Calculated properties

Within PBEsol, K3F2Cl (space group #164) is found to have a bulk modulus of 27 GPa.
Within PBEsol, RbVOBr2Cl2 (space group #5) is found to have a bulk modulus of 7 GPa.
Within PBEsol, CdHg4S5 (space group Imm2) is found to have a bulk modulus of 61 GPa.
Within PBEsol, Mg4CuGa (space group #97) is found to have a bulk modulus of 55 GPa.
HfTi4Mn (space group C2/m) was studied in MACE-MPA-0 (machine-learned potential), where its bulk modulus equals 140 GPa.
Within PBEsol, BaMg2Cu2 (space group #139) is found to have a bulk modulus of 42 GPa.
Within PBEsol, CdZrO3 (cadmium zirconate) (space group #62) is found to have a bulk modulus of 178 GPa.
Within PBEsol, Pt4Pd3Al (space group #139) is found to have a bulk modulus of 239 GPa.